DFT results

[HSE06 + SOC] Nb2S9 (P-1): intrinsic Seebeck coefficient at 900 K = -440 μV K⁻¹
[r2SCAN + SOC] Bi2Sn3Se6 (R-3m) (remark: The undoped crystal's own electrons and holes change the coefficient by 10 μV/K or more up to 10¹⁹ per cm³ at 300 K, up to 10²⁰ at 600 K and up to 10²⁰ at 900 K, and the second set's often at heavier doping and lower temperature too. Those values hang on the overlap, and on giving electrons and holes the same relaxation time. r2SCAN can close a real gap. HSE06 gives these bands a gap of 0.06 eV): undoped c-axis Seebeck coefficient at room temperature = 174 μV K⁻¹, undoped c-axis Seebeck coefficient at 600 K = 198 μV K⁻¹, undoped c-axis Seebeck coefficient at 900 K = 186 μV K⁻¹
[HSE06 + SOC] La3Ta2N5Se2 (I4/mmm): undoped a-axis Seebeck coefficient at room temperature = -510 μV K⁻¹, undoped c-axis Seebeck coefficient at room temperature = 1468 μV K⁻¹
[r2SCAN + SOC] Mg2TiIr5B2 (P4/mbm) (remark: The undoped crystal's own electrons and holes change the coefficient by 10 μV/K or more up to 10²¹ per cm³ at 300 K, up to 10²¹ at 600 K and up to 10²¹ at 900 K, and the second set's often at heavier doping and lower temperature too. Those values hang on the overlap, and on giving electrons and holes the same relaxation time. r2SCAN can close a real gap): undoped a-axis Seebeck coefficient at room temperature = 1 μV K⁻¹, undoped a-axis Seebeck coefficient at 600 K = 3 μV K⁻¹, undoped a-axis Seebeck coefficient at 900 K = 5 μV K⁻¹